Calculations on SiSn (I-4) ((001) in-plane biaxial strain of +1.6%) with DFT-PBEsol (remark: doubtful) yield an average electron effective mass of 0.12 mₑ. Calculations on CsKH2Cl4 (I422) (cell parameters taken from CsKH2Br4) with hybrid DFT (HSE06) yield an average electron effective mass of 0.48 mₑ. With r2SCAN+D3(BJ), we obtain for C10H10Cl4N2Zn (P2_1/c) an average electron effective mass of 4.30 mₑ. With hybrid DFT (HSE06), we obtain for Hg3AsI3 (Pm) an average electron effective mass of 0.10 mₑ. With revTPSS, we obtain for MgCd2HgS4 (I-42m) (uniaxial strain ε = -0.8% along [100]) an average electron effective mass of 0.16 mₑ. With DFT-PBEsol, we obtain for NaBiHf2O6 (C2/m) an average electron effective mass of 1.54 mₑ. With DFT-PBEsol, we obtain for Hf2SiGeO8 (I-4m2) an average electron effective mass of 0.55 mₑ. Calculations on SiP2O6F2 (P-3) ((0001) in-plane biaxial strain of -0.75%) with r2SCAN+D3(BJ) yield an average electron effective mass of 0.54 mₑ. With mBEEF, we obtain for Kr (krypton) (Fm-3m) (at p = 8 GPa) an average electron effective mass of 0.38 mₑ. In the lab, Kr (solid, Fm-3m) at ambient pressure shows an electron mass of 0.5 m_e (from Wannier series of methyl iodide impurity, impurity absorption spectra). With DFT-PBEsol, we obtain for Y2C3N6 (C2/m) (-2.4% biaxial strain in the (001) plane) an average electron effective mass of 0.79 mₑ. Calculations on C4H8N10O8 (P-1) (-0.8% biaxial strain in the (010) plane) with r2SCAN+rVV10 (remark: doubtful) yield an average electron effective mass of 4.28 mₑ. Calculations on C6H6Ga2F2O4 (P-1) with DFT (LDA) yield an average electron effective mass of 1.18 mₑ. With DFT (r2SCAN), we obtain for InPbGaF6 (P312) an average electron effective mass of 1.72 mₑ. With DFT-PBEsol, we obtain for Ga2Al4As5P (P3m1) an average electron effective mass of 0.10 mₑ. With DFT (r2SCAN), we obtain for BaPb2Ta2O8 (R3m) an average electron effective mass of 1.02 mₑ. Calculations on NaSrHgBi (F-43m) (-3% biaxial strain in the (001) plane) with DFT (r2SCAN) yield an average electron effective mass of 0.22 mₑ. Calculations on C11H12FIN4O3 (P1) (at 0.5 GPa) with rVV10 yield an average electron effective mass of 1.87 mₑ. Calculations on KRhS2 (R3m) with DFT-PBEsol yield an average electron effective mass of 0.42 mₑ. Calculations on AgInSe2 (silver indium selenide) (P4_2/m) (uniaxial strain ε = -1% along [100]) with LAK yield an average electron effective mass of 0.42 mₑ. Calculations on C4H9N (P2_1/c) (+4.5% shear, axes [100] and [010]) with r2SCAN+D3(BJ) (remark: doubtful: the cell may not be fully relaxed) yield an average electron effective mass of 1.27 mₑ. With hybrid DFT (HSE06), we obtain for beta-tin selenide ((001) in-plane biaxial strain of -3%) an average electron effective mass of 0.16 mₑ. With LAK, we obtain for BiSeI (bismuth selenoiodide) (P2_1/m) ((100) in-plane biaxial strain of -0.5%) an average electron effective mass of 0.27 mₑ. Calculations on Rb2CaMgSb2 (P-4m2) (uniaxial strain ε = +1% along [001]) with DFT-PBEsol yield an average electron effective mass of 0.16 mₑ. With TASK, we obtain for HgZn5S5Se (P3m1) an average electron effective mass of 0.28 mₑ.